Calculated properties

| compound | case | functional | remark | result |
|---|---|---|---|---|
| amorphous SiO2 with 4.1 OH per nm² | band of the Si-O stretch of OH bonded to Hf and Si (one mode per cell) at the reacting site before the step O-H* + (O)2HfCl2* → (O)3HfCl* + HCl (earlier: HfCl4 binds at O-H and loses Cl as HCl, then the grafted group loses Cl as HCl to another O-H), 1.5 nm² cell | DFT (PBEsol) | one small patch, and a learned potential made the glass | average interatomic distance in the bonds that stretch 1.689 Å |
| amorphous Ta2O5 with 4.7 OH per nm² | etch step *Ta + *OH + HCl(g) + H2O(g) → *Ta-Cl + H2O(g) + H2O(g) (HCl turning OH into H2O, with H2O as the proton's relay), at a site with one Ta that starts bonded to O at 1.90, O at 1.90, O at 1.90, O at 2.04, O at 2.09 and O at 2.10 Å, 1.27 nm² cell | r²SCAN+rVV10 | one patch of a glass that a learned potential made; the surface is metastable, as it has a lower form | post-reaction outward dipole of the simulation cell minus that of the pre-reaction surface (any gas-phase product excluded) -0.38 e Å |
| O vacancy near the interface of a SiO2 layer on the polar faces of Al0.25Ga0.75N | 5.9 Å into the amorphous SiO2 from interface 1, the metal face, (0001), of Al0.25Ga0.75N against SiO2, total charge 0, reaction: among the atoms of Si-Si + a free H atom, a step that forms Si-H | HISS | one path at one site in one model; a more direct path may be much lower; a doubtful saddle; no saddle lies above both ends; not checked against measurements | reverse activation energy 3.46 eV |
| reaction MoCp(CO)2(NO)* → Mo(cyclo[CCHCHCHCH])(CO)2(NO)* + H* on Mo(110) precovered with 9.1 CO per nm² | 1.75 nm² of surface per periodic cell | rev-vdW-DF2 | the barrier may be too high, as the path starts above the reactants' lowest state; the layer rearranges into a higher form than its reference, and a lower one may exist | C-H separation at the saddle point for the dissociating bond 1.64 Å; magnitude of the TS imaginary frequency with the slab atoms held fixed 817 cm⁻¹; total net Bader charge of the adsorbed species in the TS geometry -2.51 e; ΔE_ZPE‡ for the forward reaction -0.17 eV |
| HfO2 in the polar orthorhombic Pca2_1 structure with Al replacing 12.5% and Si replacing 6.25% of the cations, charge-balanced by vacancies on 3.12% of the O sites | σ = 0, one Hf26Al4Si2O62 SQS supercell, coherent polarization reversal with polar/spacer layer exchange | HSE06 on r²SCAN+rVV10 geometries | includes an atom's hop to another site | computed bandgap energy (at the transition state) 4.82 eV |
| the reaction IrH(PF3)4* → Ir(PF3)4* + H* on Ir(111) precovered with 5.6 CO per nm² | 1.61 nm² cell | harmonic transition-state theory on r²SCAN+rVV10//rev-vdW-DF2 | the same calculation in rev-vdW-DF2 missed its lab check on clean surfaces' barriers; an adsorbed state may be short-lived; the barrier may be too high, as the path starts above the reactants' lowest state; may be too fast, as any rise to the separated fragments isn't counted | log10 of the rate constant of the forward reaction in s⁻¹ at 200 °C 4.4; log10 of the rate constant of the forward reaction in s⁻¹ at 300 °C 5.8; log10 of the rate constant of the forward reaction in s⁻¹ at 400 °C 6.8 |
| gas-phase reaction Ti(CH3O)3I + CH3OH → Ti(CH3O)4 + HI | - | ωB97X-D3(BJ) | - | Ti–I bond distance (reacting bond, first reactant) 2.59 Å; Ti–I Mayer bond order in the first reactant (reacting bond) 0.97; Hirshfeld charge q_Ti in reactant 1 0.55 e; r(H-O) for the reacting bond of reactant 2 0.96 Å; H–O Mayer bond order in the second reactant (reacting bond) 0.98 |
| the reaction MoH2Cp2* → MoHCp2* + H* on Si-terminated tetragonal MoSi2(112) precovered with 4.8 I per nm² | 1.65 nm² cell | r²SCAN+rVV10//rev-vdW-DF2 | the same calculation in rev-vdW-DF2 missed its lab check on clean surfaces' barriers; the surface itself rearranges; the layer rearranges into a higher form than its reference, and a lower one may exist; the clean surface was searched harder than the layer | ΔETS relative to the clean surface (gas-phase reference for both) 0.64 eV |
| gas-phase ion-pair formation e⁻ + SiBr(NMe2) → SiBr⁻ + NMe2⁺ (rearranged) + e⁻ | - | r²SCAN-D4//ωB97X-D3(BJ) | not checked against measurements | 0 K thermochemical threshold energy 8.27 eV |
| initially bare GaAs(110), after adsorbing 4.4 F per nm² | removal of one surface atom as GaF(g), 1.35 nm² cell | rev-vdW-DF2//r²SCAN+rVV10 | not checked against measurements; a rebuilt layer, which a real surface needn't reach; an upper bound | E_rem, lowest value among the sites found, any ligands sourced from the surface 2.56 eV |
| gas-phase reaction Sn(CH3)4 + HI → Sn(CH3)3I + CH4 | - | transition-state theory with Eckart tunneling on CCSD(T)//ωB97X-D3(BJ) | the same calculation in ωB97M-V missed its lab check on rates; its basis overbinds saddles with such heavy atoms, so the barrier is probably too low | log10 rate constant (cm3 molecule-1 s-1, 100 °C, high-P limit) -24.4; log10 rate constant (cm3 molecule-1 s-1, 200 °C, high-P limit) -22.0; log10 rate constant (cm3 molecule-1 s-1, 300 °C, high-P limit) -20.4; log10 rate constant (cm3 molecule-1 s-1, 400 °C, high-P limit) -19.2 |
| S-substituted polar orthorhombic Hf0.5Zr0.5O2 (Pca2_1) with S on 1.56% of the anion sites | relaxed lattice parameters and positions (zero stress), one Hf16Zr16O63S SQS, no configurational averaging | r²SCAN+rVV10 | - | effective coordination number of S 3.3; average first-shell bond length of S 2.440 Å |